With HISS, we obtain for V_O near the SiO<sub>2</sub>/Si<sub>0.75</sub>Ge<sub>0.25</sub>(110) interface, Si<sub>0.75</sub>Ge<sub>0.25</sub> strained to Si (5.5 Å deep in the a-SiO<sub>2</sub> layer measured from interface 2, bonded to 2 Si) (remark: one site in one model; one charge is only metastable; not converged with the cell's size; the same calculation in HSE06 missed its lab check) an ε(+2/+1) − E<sub>VBM</sub>, Si<sub>0.75</sub>Ge<sub>0.25</sub> of -0.40 eV and an ε(+2/0) − E<sub>VBM</sub>, Si<sub>0.75</sub>Ge<sub>0.25</sub> of -0.90 eV.
With DFT (r2SCAN), we obtain for a near-interface Ge vacancy in a pseudomorphic Si<sub>0.75</sub>Ge<sub>0.25</sub>/Si(001) heterostructure (0.7-Å depth into Si<sub>0.75</sub>Ge<sub>0.25</sub> relative to interface 1, bonded to 4 Si atoms) (remark: one site in one model; one charge is only metastable; the defect moves or rebonds away from this site; a nearby site is lower; a lower state of another sort isn't counted; the same calculation in HSE06 missed its lab check) an ε(0/-1) − E<sub>VBM</sub>, Si<sub>0.75</sub>Ge<sub>0.25</sub> of -0.05 eV.
With HISS, we obtain for a Si dangling bond (backed by two Ge and one Si) with B in place of the Si near the interface of HfO2/SiO2 on Si0.75Ge0.25(001) strained to Si (interface 4: lower (001) face of Si<sub>0.75</sub>Ge<sub>0.25</sub> abutting SiO<sub>2</sub>, 0.6 Å into Si<sub>0.75</sub>Ge<sub>0.25</sub>) (remark: one site in one model; the same calculation in HSE06 missed its lab check) an ε(0/-1) − E<sub>VBM</sub>, Si<sub>0.75</sub>Ge<sub>0.25</sub> of 0.88 eV.